Simulation summary

formula, case, functional, remark, result
the reaction PH3* → PH2* + H* on Rh(100), -, harmonic transition-state theory on rev-vdW-DF2, this method missed its lab check on barriers; the saddle is mainly another motion than the bond's breaking, "log10 of the forward rate constant in s⁻¹ (200 °C) 12.0; log10 of the forward rate constant in s⁻¹ (300 °C) 12.0; log10 of the forward rate constant in s⁻¹ (400 °C) 12.1; log10 of the backward rate constant in s⁻¹ (300 °C, per site at unit coverages) 4.3; log10 of the reaction probability per collision from the gas (300 °C) 0.0"
elementary step Ru(acac)2(CO)2* → Ru(acac)2(CO)* + CO* on Ru(10-15) with 5.9 O nm⁻² preadsorbed, "1.69 nm² cell, acac: acetylacetonate", harmonic transition-state theory on r2SCAN+rVV10//rev-vdW-DF2, "the same calculation in rev-vdW-DF2 missed its lab check on clean surfaces' barriers; the layer rearranges into a higher form than its reference, and a lower one may exist; the search may have missed a lower arrangement of the layer; may be too fast, as any rise to the separated fragments isn't counted", log10 of the forward rate constant in s⁻¹ (200 °C) 11.9; log10 of the forward rate constant in s⁻¹ (300 °C) 12.1; log10 of the forward rate constant in s⁻¹ (400 °C) 12.3
the reaction Ir(CH2CHCH2)2* + H* → Ir(CH2CHCH2)* + CH3CHCH2* on Ir(100), -, harmonic transition-state theory on rev-vdW-DF2, "this method missed its lab check on barriers; only an estimate, as no saddle converged", "log10 of the forward rate constant in s⁻¹ (200 °C, per site at unit coverages) -1.4; log10 of the forward rate constant in s⁻¹ (300 °C, per site at unit coverages) 1.1; log10 of the forward rate constant in s⁻¹ (400 °C, per site at unit coverages) 3.0; log10 of the backward rate constant in s⁻¹ (300 °C, per site at unit coverages) 4.5"
the reaction HCHO* → CH2* + O* on Mo(110) precovered with 10.7 F per nm², 1.12 nm² cell, harmonic transition-state theory on optB88-vdW//rev-vdW-DF2, "the same calculation in rev-vdW-DF2 missed its lab check on clean surfaces' barriers; the layer rearranges into a higher form than its reference, and a lower one may exist; the layer has a lower arrangement that the search missed", "log10 of the forward rate constant in s⁻¹ (200 °C) 9.1; log10 of the forward rate constant in s⁻¹ (300 °C) 9.9; log10 of the forward rate constant in s⁻¹ (400 °C) 10.4; log10 of the backward rate constant in s⁻¹ (300 °C, per site at unit coverages) -3.2"